DFT results

* monoclinic ScAgV2O7 in C2, monoclinic: r2SCAN volume 14 Å³ per atom
* Sr3Ru2Se7 in I4/mmm: r2SCAN formation energy -1.1 eV per atom
* BeP2 in P21/c, +0.5% biaxial strain in the (010) plane: HSE06 calculated smallest direct gap 1.849 eV, energy relative to the unstrained cell 0.490 meV/atom, mean in-plane stress, positive in tension 1.050 GPa
* Cu3AgIn5 in I-4m2: r2SCAN volume 20 Å³ per atom
* tetragonal Ca2Cr2O5 in P4/mmm, tetragonal, cell parameters taken from Ca2Ti2O5: PBEsol magnetic moment 0.7 μB per atom
* TaNb in Pmm2: AM05 (remark: doubtful: it includes the strain energy of another functional's geometry) formation energy 0.0 eV per atom
* Mn5Ga in Cmmm, +1% biaxial strain in the (001) plane: MACE-MPA-0 (machine-learned potential) (remark: doubtful: it relaxed to a cell whose proportions differ from the given one's by over 8%) volume 12 Å³ per atom
* orthorhombic AlBiTe in Cmc21, orthorhombic, cell parameters taken from AlBiSe: rev-vdW-DF2 density of states within about 0.2 eV of the Fermi level 0.224 states/eV per atom
* AgTlO2 in R-3m: SevenNet-l3i5 (machine-learned potential) formation energy -0.5 eV per atom
* CsPbI3 in Cmcm, -0.8% biaxial strain in the (001) plane: r2SCAN lattice constant a 4.744 Å, lattice constant b 15.72 Å, lattice constant c 12.48 Å, density 5.146 g/cm³, mean distance to the nearest neighbour 3.372 Å, shortest distance from Cs to its first shell of neighbours 3.886 Å
* trigonal RuCoPbO6 in P312, trigonal, under uniaxial strain of -1.5% in the [0001] direction: r2SCAN volume 12 Å³ per atom
* cubic TiRuRhB in F-43m, cubic: MS1 density of states within about 0.2 eV of the Fermi level 0.089 states/eV per atom